First-principles data

The reaction SiHCl(g) → SiHCl* (addition to dangling bonds; one Si atom bonds to the bare site) at a bare C atom at a step's edge on otherwise hydrogen-covered (0001) face of 4H-SiC with bilayer steps (H on an adjacent C, 2.62 nm² surface cell) was studied in r2SCAN+rVV10, where its Si-C bond length of the newly formed bond in the product equals 1.90 Å.